Computed values

A surface Co atom (bonded to 9 Co, and to Al of the adsorbate; level with the adsorbate-free surface's top heavy atom; one of 3 alike) beside reacted AlMeCl2 (split into CH3Al (on Co) and 2 × Cl (on Co)) on pristine cobalt (0001) substrate (coverage 1.19 per nm²) was studied in r2SCAN+rVV10 (remark: other products may be lower), where its shortest Co–Co bond length equals 2.39 Å, its d_max(Co–Co) equals 2.50 Å and its length of the Co-Al bond to the adsorbed species equals 2.41 Å.